First-principles data

DFT (r2SCAN) predicts that a Zn atom (bonded to 5 O; to 4 O without the defect; 2.51 Å from the defect) at interstitial H (charge +1; as a hydroxyl; nearest metals Zn at 2.4 Å, Zn at 2.4 Å, Zn at 2.5 Å, Zn at 2.5 Å and Zn at 2.7 Å) in amorphous gallium-zinc oxide (1:5 Ga:Zn) (remark: not checked against measurements; a learned potential made the glass; without the cell's charged background, about 0.2 eV higher per unit of positive charge; with the core hole its sign may differ) has a Zn 1s XPS binding energy shift (initial-state approximation) referenced to the mean of all Zn sites in the defect-free film of 0.22 eV and an initial-state contribution to the Zn 1s binding energy shift, referenced to the same atom with no defect present of 0.19 eV.
transition-state theory on HSE06-D3(BJ)//r2SCAN+rVV10 predicts that the reaction H2(g) + C2H5* → H* + C2H6(g) (exchange with a surface group; the molecule's H atom bonds to the surface group's C atom, and the rest of the molecule stays on the surface) at a surface Al atom on otherwise H-terminated AlN(0001) (75% H coverage of the top-layer atoms, H bonded to a neighbouring Al, lateral cell area 1.00 nm²) (remark: not checked against measurements; a higher saddle may lie on the way) has a log10 r (r in s⁻¹ per free site), from the gas phase at 1 Torr and 1100 °C of 2.1, a log10 r (r in s⁻¹ per free site), from the gas phase at 1 Torr and 1350 °C of 2.5 and a log10 r (r in s⁻¹ per free site), from the gas phase at 1 Torr and 1600 °C of 2.7.
HSE06 on r2SCAN+rVV10 geometries predicts that wurtzite-structure ZnO with 25% of its cation sites occupied by Be ((0001) film, -2% biaxial strain, one Zn36Be12O48 SQS, lowest-barrier unconstrained switching path found, 48 f.u.) (remark: not checked against measurements) has a polarization switching barrier of 40.1 meV per formula unit.
r2SCAN+rVV10 predicts that sphalerite-structure GaN:(Be,Zr) with 25 at.% Be and 25 at.% Zr relative to all cations (unstressed, disorder represented by a single Ga24Be12Zr12N48 quasirandom cell) has a Bader charge of Ga (average) of 1.60 e, a Bader charge of Zr (average) of 2.27 e, a Bader charge of Be (average) of 1.73 e and a Bader charge of N (average) of -1.80 e.
DD-r2SCAN gives the H–Nb complex (H(i)–Nb(Zr)) in baddeleyite (zirconia) (lowest-energy configuration for each charge state) (remark: the supercell may bias an open shell's anisotropy; not checked against measurements) a P_min (q = -1, EF at VBM), lowest principal value of the elastic dipole tensor Pij (P > 0 for expansion) of -4.0 eV, an elastic dipole P_mid (intermediate eigenvalue, positive for outward expansion of the crystal), charge -1, EF = VBM of 1.7 eV and a largest principal value of the elastic dipole tensor in charge state -1 with the Fermi level at the VBM (positive for lattice expansion) of 5.5 eV.
DFT (r2SCAN) predicts that rock salt Zn0.67Mg0.33O with Zr on 2.08% of the cation sites and compensating vacancies on 2.08% of the cation sites (stress-free, one quasi-random Zn30Mg16ZrO48 cell) (remark: not checked against measurements) has a cell parameter a of 4.256 Å.
DFT (r2SCAN) predicts that InAs (F-43m) (in compression along [100], other stresses relaxed) has a deformation energy (12% compressive strain) of 55.5 meV/atom, a deformation energy (14% compressive strain) of 73.3 meV/atom, a deformation energy (16% compressive strain) of 92.7 meV/atom, a deformation energy (18% compressive strain) of 113.8 meV/atom, a deformation energy (20% compressive strain) of 136.3 meV/atom and a deformation energy (22% compressive strain) of 159.9 meV/atom.
PBEsol ΔSCF on r2SCAN geometries predicts that the Y–W complex (Y(Hf)–W(Hf)) in ordered Hf0.5Zr0.5O2 (Pc) (polar orthorhombic phase, Hf and Zr in alternate (001) planes, charge +1, atom: Y with 7 O at 2.15 to 2.40 Å, part of the defect) (remark: such values missed their lab check, which had only other elements) has an Y 3d core-level shift with respect to Y_Hf in the -1 charge state of 0.41 eV.
HSE06 on r2SCAN geometries predicts that the recoil ejection of F from the surface of fluorinated bixbyite In2O3(111), with 10.1 F per nm² (outward normal impulse on an outermost fluorine atom bound to 1 surface indium atom, 1.78 nm² simulation cell at 0 K) (remark: not checked against measurements) has a ΔE for removal of neutral F to infinity (all atoms frozen) of 4.25 eV.
DFT (r2SCAN) predicts that Al on Ga's site next to a vacancy of Ga in InGaZnO4 (P2/m) (Ga and Zn ordered in rows, charge -3, C1 symmetry, local vibrational mode: the 2nd highest of 2 found about its light atoms, mostly of atoms other than the defect's Al) (remark: may lie within the host's longitudinal optical band) has a squared amplitude of the normalised mass-weighted eigenvector on one O atom at a distance of 2.10 Å from the defect Al of 0.22, a fraction of the mode's kinetic energy on a nearby O atom (larger contribution of 2 such atoms) of 0.16, a modal KE fraction (nearby O, lower value of 2) of 0.09, a squared amplitude of the normalised mass-weighted eigenvector on one O atom at a distance of 1.81 Å from the defect Al of 0.06, a kinetic energy distribution (KED) fraction for the Al atom in the defect of 0.04 and a squared amplitude of the normalised mass-weighted eigenvector on one O atom at a distance of 1.75 Å from the defect Al of 0.02.
HSE06 on r2SCAN geometries predicts that a Zn atom (bonded to 4 O; 2.17 Å from the defect) at an O vacancy holding two H (charge +2; as one H on metal and a hydroxyl; the missing O was bonded to 4 Zn; nearest metals Zn at 1.9 Å, Zn at 2.0 Å, Zn at 2.2 Å, Zn at 2.4 Å and Zn at 2.7 Å) in amorphous indium-zinc oxide (1:5 In:Zn) (remark: such values missed their lab check; a learned potential made the glass; the sign means little, as η is near 1) has a C_Q (e²qQ/h) of ⁶⁷Zn of 11.2 MHz.
harmonic transition-state theory on r2SCAN+rVV10//rev-vdW-DF2 predicts that the reaction Ru(dmpd)2* → Ru(dmpd)* + dmpd* on Ru(0001) precovered with 0.6 dmpd per nm² (1.59 nm² cell, dmpd: 2,4-dimethylpentadienyl) (remark: the same calculation in rev-vdW-DF2 missed its lab check on clean surfaces' barriers; the path may rise further; any barrier to entering the layer is left out; only an estimate, as no saddle converged; may be too fast, as any rise to the separated fragments isn't counted) has a common logarithm of the reaction probability per surface collision from the gas phase at 300 °C, layer blocking not included of 0.0.
DFT (r2SCAN) predicts that an O atom (bonded to 2 In and 1 Zn; 3.74 Å from the defect) at an O vacancy with one H 2.9 Å away (charge -1; as H on metal; the missing O was bonded to 1 In and 2 Ga; the metals nearest to the vacant site are Ga at 1.4 Å, Ga at 1.6 Å, In at 2.2 Å, Ga at 2.8 Å and Ga at 3.5 Å) in amorphous oxide with a metal composition of In:Ga:Zn = 2:3:1 (remark: such values missed their lab check; a learned potential made the glass; metals trap two of the electrons, and in HSE06 such forms are almost never as stable as charge +1) has a ¹⁷O QCC (C_Q) of 3.34 MHz and an electric field gradient asymmetry parameter of 0.40.
DFT-PBEsol gives disorder due to antisite defects in CaSi (calcium monosilicide) (Cmcm) (S_LRO = 0.75, versus 1 for the ordered crystal and 0 for random site occupancy) (remark: the lattice partly rebuilt itself on relaxing; a cell changed shape, which a film might not allow) a minimum interatomic distance r_min for Ca-Ca pairs of 3.07 Å, a shortest Ca–Si distance of 2.70 Å and a minimum interatomic distance r_min for Si-Si pairs of 2.30 Å.
DFT-PBEsol gives a 5-atom Fe cluster on the bare GaN(10-10) surface (lowest-lying isomer found, unreacted with the support) (remark: the same calculation in r2SCAN+rVV10 missed its lab check) an E_form per atom (vs. bulk metal) of 1.52 eV, an Eb/n relative to isolated gas-phase atoms (positive = bound) of 4.13 eV and a binding energy relative to separate adsorbed clusters of 3 and 2 atoms (positive if bound) of 1.54 eV.
HISS predicts that B_i point defect near the interface of a-Al2O3 on a-InGa3Zn2O8 (1.4 Å into the amorphous InGa3Zn2O8 from interface 2, bonded to 4 O at charge +3, bonded to 1 Ga + 2 O at charge +1) (remark: one site in one model; one charge is only metastable; the glass itself may hold the carrier; includes a wider rearrangement of the stack; the defect moves or rebonds away from this site; not converged with the cell's size; an unsure charge correction; its depth differs with its charge; the same calculation in HSE06 missed its lab check) has a defect level (+3/+1) above EV of a-InGa3Zn2O8 of 4.06 eV.
RPBE//r2SCAN+rVV10 gives the etch step (*O)2SiF2 + HF(g) + H2O(g) → (*O)SiF3 + *OH + H2O(g) (HF breaking the Si-O back bond, with H2O as the proton's relay) on F/SiO2(0001) (α-quartz, F coverage 9.7 nm⁻²) (1.44 nm² supercell) (remark: not checked against measurements; a state may be no true minimum) an energy of reaction for infinitely separated reactants and products of 0.32 eV.
PBEsol on r2SCAN geometries gives Pd migration by the interstitial mechanism in MoC (P-6m2) (remark: not checked against measurements) an in-plane migration barrier, (001) plane of 1.72 eV, an Em (3D) of 3.37 eV, a solution energy at the highest saddle point, relative to bulk Pd of 11.03 eV, a true interstitial energy above the ground-state configuration on a host lattice site of 1.17 eV and a migration barrier for purely interstitial diffusion, without occupying a host lattice site of 2.62 eV.
harmonic transition-state theory on r2SCAN+rVV10//rev-vdW-DF2 predicts that HCN(ads) → CH(ads) + N(ads) on Ir(111) at a N precoverage of 3.9 nm⁻² (1.03 nm² surface supercell) (remark: the same calculation in rev-vdW-DF2 missed its lab check on clean surfaces' barriers; the barrier may be too high, as the path starts above the reactants' lowest state; the layer rearranges into a higher form than its reference, and a lower one may exist; any barrier to entering the layer is left out) has a common logarithm of the reaction probability per surface collision from the gas phase at 300 °C, layer blocking not included of -4.7.
DFT (r2SCAN) gives interstitial K at the perfect screw dislocation in Si (silicon) (Fd-3m) (Burgers vector 1/2⟨110⟩, line along ⟨110⟩, core structure: glide set, reconstructed with a double period, one defect per 15.4 Å of line) (remark: this method missed its lab check; the core shifts or is rebuilt, so it depends on the defects' spacing) a defect–dislocation binding energy at EF = EV + 0.21 eV, positive for attraction of 4.93 eV and a defect–dislocation binding energy at EF = EV + 0.57 eV, positive for attraction of 4.92 eV.
RPBE-D3//r2SCAN+rVV10 predicts that SiH3(NMe2) adsorbed on bare diamond(100), with symmetric dimers (2×1) (coverage 0.99 per nm², reacted: split into SiH2 (on C), H (on C) and C2H6N (on C), 1 Si-H and 1 Si-N bonds opened) (remark: the same calculation in r2SCAN+rVV10 missed its lab check; other products may be lower) has a ΔE_ads, reactive, from the gas phase (exothermic < 0) of -4.54 eV.
r2SCAN+rVV10 predicts that hexafluoroacetylacetone in its enol form on a pristine GaAs(110) surface (intact molecule, surface coverage 0.74 nm^-2) has a net Bader charge of the adsorbate of -0.98 e and an adsorbate-induced shift of the vacuum level of 0.51 eV.
r2SCAN+rVV10 on rev-vdW-DF2 geometries gives an ordered monolayer of the amine C6H7N (R-NH2 → RNH2*, R = phenyl) on bare CoSi2(111), ending in a Si-Co-Si trilayer (remark: not checked against measurements; a small difference, which magnifies errors; at one density or more, not every molecule is bonded to the surface) a grafting energy per additional molecule between grafting densities of 3.28 and 4.10 nm⁻² (negative = favourable) of -0.7 eV.
HSE06 on r2SCAN geometries predicts that an In atom (bonded to 6 O; 3.94 Å from the defect) at an O vacancy holding one H (charge -1; as H on metal; the missing O was bonded to 1 Ga and 3 Zn; nearest metals Ga at 1.8 Å, Zn at 1.9 Å, Zn at 2.5 Å, Zn at 2.9 Å and Zn at 3.3 Å) in amorphous oxide with a metal composition of In:Ga:Zn = 2:1:3 (remark: such values missed their lab check, which had only other elements; a learned potential made the glass; it may ionize in a larger cell; metals trap two of the electrons, and in HSE06 such forms are almost never as stable as charge +1) has a C_Q (e²qQ/h) of ¹¹⁵In of -368 MHz.
rev-vdW-DF2 gives solid Tl(diglyme)(hfac) (molecular crystal, space group Pnma, Z = 4) a d_avg(Tl–O) of 2.765 Å, a nearest F–F distance between neighbouring molecules of 2.73 Å, a shortest intermolecular d(F···H) of 2.52 Å, a nearest H–H distance between neighbouring molecules of 2.33 Å and a shortest intermolecular d(Tl···C) of 3.46 Å.
DFT (LDA) predicts that sphalerite-structure Al0.75Sc0.25N:(Mg,Si) with 8.33 at.% Mg and 8.33 at.% Si relative to all cations (unstressed, disorder represented by a single Al28Sc12Si4Mg4N48 quasirandom cell) (remark: not checked against measurements) has a cell parameter a of 4.466 Å.
detailed balance with unit sticking on optB88-vdW//rev-vdW-DF2 gives CH3C(CH2)OH on the Al-terminated (100) surface of NiAl (remark: the same calculation in rev-vdW-DF2 missed its lab check on binding energies) a log₁₀ of the desorption rate coefficient in s⁻¹ at 200 °C of -7.0, a log₁₀ of the desorption rate coefficient in s⁻¹ at 300 °C of -2.6 and a log₁₀ of the desorption rate coefficient in s⁻¹ at 400 °C of 0.4.
all-electron r2SCAN ΔSCF on r2SCAN+rVV10 geometries predicts that an F atom (bonded to S; F-S 1.66 Å; one of 2 alike) of gaseous sulfur tetrafluoride (SF4) (isolated-molecule calculation) has a F 1s BE shift (reference: F attached to H in HF vapor) of -1.54 eV.
harmonic transition-state theory on RPBE//rev-vdW-DF2 predicts that SiH2Cl2* → SiH2Cl* + Cl* on Si-terminated NbSi2(10-12) with 13.7 Si/nm² preadsorbed (1.53 nm² surface supercell) (remark: the layer has a lower arrangement that the search missed; the reactant is unbound in this method, so this means little) has a decadic logarithm of the forward rate coefficient in s⁻¹ at 200 °C of 3.1, a decadic logarithm of the forward rate coefficient in s⁻¹ at 300 °C of 4.6 and a decadic logarithm of the forward rate coefficient in s⁻¹ at 400 °C of 5.7.
DLPNO-CCSD(T)/CBS//B3LYP-D4 plus ωB97M-V/SMD solvation gives the aqueous cleavage of the Si-Si bond of SiF3-SiH2CH3 (a cluster model of carbon-doped silicon) by water (associative route in pure H₂O, 3 explicit waters in addition to the reactants) (remark: this method missed its lab check; a lower path may exist) a Δ‡G at 25 °C (greatest increase from the reactants or any preceding local minimum) of 146.1 kJ/mol and a log₁₀(k_TST/s⁻¹) per bond (pure H₂O, 25 °C) of -12.8.
collision-limit rate theory on CCSD(T)//ωB97X-D3(BJ) predicts that the gas-phase ligand exchange Ta(CH3)4Cl + Al(CH3)3 → Ta(CH3)5 + Al(CH3)2Cl (remark: not checked against measurements; no saddle was found, and the real rate may be far lower) has an upper limit to log₁₀ k at 100 °C (high-pressure limit, k in cm³ molecule⁻¹ s⁻¹) of -11.6, an upper limit to log₁₀ k at 200 °C (high-pressure limit, k in cm³ molecule⁻¹ s⁻¹) of -11.0, an upper limit to log₁₀ k at 300 °C (high-pressure limit, k in cm³ molecule⁻¹ s⁻¹) of -10.7 and an upper limit to log₁₀ k at 400 °C (high-pressure limit, k in cm³ molecule⁻¹ s⁻¹) of -10.4.
r2SCAN molecular dynamics predicts that the recoil ejection of SiO from the surface of (10-10) surface of β-phase Si3N4, originally clean, then O-substituted (2 N replaced by 3 O, 0.8 per nm²) (whole SiO group kicked away from the surface along its normal, ligands shared with neighbours included, 3 Si-N and 1 O-Si surface bonds, Si 1.21 Å below the topmost atom, 1.32 nm² slab cell at 0 K) (remark: not checked against measurements) has an estimated outward kinetic energy of the ejected SiO after a recoil of 14.74 eV of 0.76 eV and an estimated outward kinetic energy of the ejected SiO after a recoil of 17.13 eV of 4.04 eV.